crystal	system	theory	remark	length of the newly formed H-Ge bond in the product [Å]
Cl-covered Si(001)-2×1	reaction SiH4(g) + Cl* → H* + SiH3Cl(g) (exchange with a surface group; the two bonds swap partners) at a surface Ge atom next to Si, 2.36 nm² cell	r2SCAN+rVV10	other bonds change too	1.53